PBE predicts that Zr$_2$Hf$_2$N$_3$ (R3m) (-2.25% biaxial strain in the (10-10) plane) has a density of states within about 0.2 eV of the Fermi level of 0.512 states/eV per atom, an energy relative to the unstrained cell of 15.40 meV/atom and a mean in-plane stress, positive in tension of -9.520 GPa.

PBEsol gives AlNiCoRu (F$\bar{4}$3m) a density of states within about 0.2 eV of the Fermi level of 1.018 states/eV per atom, a mean Fermi velocity of 1.920 10⁵ m/s, a spin polarisation near the Fermi level of 18.45 %, a shear modulus (Hill average) of 73.70 GPa, a Young's modulus (Hill average) of 198.6 GPa and an elastic constant C11 of 246.2 GPa.

PBE gives CrNiO$_3$ (R3) (on the lattice of FeCrO3) a density of states within about 0.2 eV of the Fermi level of 0.974 states/eV per atom, a largest spin moment on one atom of 2.041 μB and a spin polarisation near the Fermi level of -0.85 %.

LDA (VWN) gives PdCo$_3$ (R$\bar{3}$m) (-3% biaxial strain in the (0001) plane) a density of states within about 0.2 eV of the Fermi level of 1.073 states/eV per atom, a mean Fermi velocity of 3.211 10⁵ m/s, a spin polarisation near the Fermi level of -66.88 % and a largest spin moment on one atom of 1.711 μB.

PBEsol predicts that In2MgHfSe4 (P-3m1) has a density of states within about 0.2 eV of the Fermi level of 0.461 states/eV per atom.

PBE gives VTa$_2$N$_3$ (P$\bar{6}$) (-2.25% biaxial strain in the (0001) plane) (remark: doubtful) a density of states within about 0.2 eV of the Fermi level of 0.186 states/eV per atom.

RPBE predicts that VCo3N (Pm-3m) (+1.5% biaxial strain in the (001) plane, other dimensions held) has a density of states within about 0.2 eV of the Fermi level of 1.005 states/eV per atom, a spin polarisation near the Fermi level of 35.36 % and a largest spin moment on one atom of 1.436 μB.

PBE gives Sn$_2$NiCu$_5$ (Pm) (+1.6% uniaxial strain along [001]) a density of states within about 0.2 eV of the Fermi level of 0.353 states/eV per atom.